DFT results

r²SCAN gives Hf3Pd2Rh2 (C2/m, No. 12) a nearest neighbours (Hf–Rh) of 2.67 Å and a nearest neighbours (Hf–Pd) of 2.68 Å. r²SCAN+rVV10 predicts that CsLaMnTe3 (Cmcm, No. 63) has an electron density of states mass of 3.2 m_e, an effective density of conduction states at 300 K of 1.4e+20 per cm³, a distance to the next conduction band of its spin of 0.00 eV, a hole mass of 2.7 m_e, a hole density of states mass of 5.1 m_e and an effective density of valence states at 300 K of 2.9e+20 per cm³. r²SCAN shifted to the HSE06 gap + spin-orbit coupling gives ZrH2Po (R3m) a refractive index at 589 nm (across c) of 3.05 and a refractive index at 589 nm (along c) of 4.22. r²SCAN predicts that Mn3P2Sc (C2/m, No. 12) has a states at the Fermi level per eV per atom of its element (Sc 3d) of 0.42, a states at the Fermi level per eV per atom of its element (Mn 3d) of 0.53 and a states at the Fermi level per eV per atom of its element (P 3p) of 0.099.